DFT results

- tetragonal FrMnF₄ (space group P4/n): r²SCAN+U site-projected magnetic moment of Mn 3.29 μB
- trigonal AcCoRuO₆ (space group P312): r²SCAN+U site-projected magnetic moment of Co -0.09 μB, site-projected magnetic moment of Ru 1.15 μB, site-projected magnetic moment of O 0.07 μB
- cubic CrMnRuGe (space group F4̄3m): r²SCAN site-projected magnetic moment of Cr -2.73 μB, site-projected magnetic moment of Mn 3.59 μB, site-projected magnetic moment of Ru 0.20 μB, site-projected magnetic moment of Ge 0.07 μB
- orthorhombic Fe₂Ge (space group Pnma): r²SCAN site-projected magnetic moment of Ge -0.10 μB
- CsAmTe2 (space group R-3m): r²SCAN+rVV10 site-projected magnetic moment of Am 6.23 μB, site-projected magnetic moment of Te -0.17 μB
- KYb(NH2)4 (space group C2/c): r²SCAN site-projected magnetic moment of Yb 0.89 μB
- triclinic CePa₉O₂₀ (space group P1̄): r²SCAN site-projected magnetic moment of Ce 0.92 μB
- cubic FeP₃ (space group Im3̄): r²SCAN site-projected magnetic moment of Fe 0.91 μB
- C4H6CuO6 (space group P21/c): r²SCAN+rVV10 site-projected magnetic moment of Cu 0.71 μB
- NaBaUCl6 (space group P-31c): r²SCAN+U site-projected magnetic moment of U 2.72 μB
- buergerite tourmaline NaFe₃Al₆Si₆O₂₁(BO₃)₃F: r²SCAN+U site-projected magnetic moment of F 0.04 μB
- monoclinic Ca₃RuO₆ (space group P2₁/c): r²SCAN site-projected magnetic moment of Ru 1.11 μB